Computed values

At the HSE06 hybrid DFT level, an ultrathin sheet of monoclinic SnTi₂ZrS₈ in P2, #3 (2 layers) (remark: doubtful: the cells may differ in a second way, such as a distortion that only some of them made, so their differences needn't come from the stated change) shows an electron affinity χ of 5.76 eV.
According to DFT-LDA, a sheet of Ta2ZnS4 in P-3m1 (1 layer) has an electron affinity χ of 5.51 eV.
At the PBE0@PBE level, a sheet of GaSe shows an electron affinity χ of 2.99 eV.
According to DFT-LDA, an ultrathin sheet of Ge₃H (with Br for the outermost H) (remark: doubtful: the k-points may have missed a band edge, or a crossing of bands) has an electron affinity χ of 5.58 eV.
According to r2SCAN meta-GGA, the (110) surface plane of zinc blende SiGe (9.9 Å film, hydrogen-capped) has an electron affinity χ of 3.32 eV.
At the rVV10 level, an ultrathin sheet of CdI2-type hafnium(IV) selenide (3 layers) shows an electron affinity χ of 5.12 eV.
According to HSE06@PBE, a film, in (112̄0) orientation, of GaIn₂As₃ (about 11 Å thick ({110} on the underlying cubic axes), with N for the outermost As) has an electron affinity χ of 4.80 eV.
According to HSE06@PBE, the (100) surface of In2GaP2As in Imm2 (4.2 Å film) has an electron affinity χ of 3.32 eV.
At the DFT (PBEsol) level, the (010) surface plane of anhydrous sodium sulfate-V (12.2 Å film) shows an electron affinity χ of 1.98 eV.
At the HSE06@PBE level, the (100) surface of CdHgS2 in Pmn21 (6.2 Å film) shows an electron affinity χ of 4.02 eV.
At the RPBE level, the (111) surface of Mg2Si in Fm-3m (14.6 Å film) shows an electron affinity χ of 2.70 eV.
At the DFT (PBEsol) level, the (112̄0) surface plane of trigonal Sn₂GeSi in P3m1, #156 (4.2 Å film, hydrogen-capped) shows an electron affinity χ of 3.08 eV.
At the HSE06@PBE level, the (110) surface of zinc-blende GaAs in F-43m (16.0 Å film) shows an electron affinity χ of 3.77 eV. In experiments on it, the electron affinity is 4.07 eV (single crystal, (110) face, photoelectric threshold minus gap).
According to rVV10, an ultrathin sheet of hexagonal WSeTe in P6₃mc, #186 (1 layer) (remark: doubtful) has an electron affinity χ of 3.41 eV.
At the PBE0@PBE level, the (010) surface plane of monoclinic Al₃GaAs₃Sb in Cm, #8 (8.1 Å film) shows an electron affinity χ of 3.62 eV.
At the HSE06@PBE level, the (010) surface of Ga3AlAs3Sb in Cm (8.2 Å film) shows an electron affinity χ of 3.79 eV.